CH₃OH* → CH₃* + OH* over Mo(321) precovered with acetylacetonate at 1.8 nm⁻², 1.67 nm² cell, acac: acetylacetonate
functional: r2SCAN+rVV10//rev-vdW-DF2
remark: the same calculation in rev-vdW-DF2 missed its lab check on clean surfaces' barriers; the layer has a lower arrangement that the search missed; the program warned about an electronic state; any barrier to entering the layer is left out
energy of the transition state relative to the gas-phase reactant: -0.42 eV

the reaction HCHO* → HCO* + H* on Ru(0001) precovered with 2.9 tmm per nm², 1.02 nm² cell, tmm: trimethylenemethane
functional: rev-vdW-DF2
remark: this method missed its lab check on clean surfaces' barriers; any barrier to entering the layer is left out
energy of the transition state relative to the gas-phase reactant: -0.90 eV